Calculated properties

According to PET-OMat-S (machine-learned potential), Sr4Zn2SbAsBi2 in Cm (remark: doubtful: the cell and its end members may not have kept one structure) has an energy of mixing from Sr2ZnAsBi and Sr2ZnSbBi in the Cmc21 structure of 6.212 meV/atom.